{"compound": "bare monoclinic HfO2(-111)", "system": "surface Hf atom (bonded to 6 O, and to N of the adsorbate; 0.9 Å below the adsorbate-free surface's top heavy atom; one of 3 alike) beside the adsorbed product of the step Sn(NMe2)4 → Sn(NMe2)3* + NMe2*, coverage 0.76 per nm²", "method": "PBEsol ΔSCF on r2SCAN+rVV10 geometries", "remark": "its lab check passed, but had no case like this; its calibration, in a metal, may not carry over; the product may have lower forms; less sure for a transition metal in a compound", "BE(Hf 4f7/2) relative to E_vac of the surface prior to adsorption (single-line experimental calibration) [eV]": 21.26}